First-principles data

When BaSr [P-3m1] is calculated with OFR2, the calculated band gap Eg is 0.00 eV.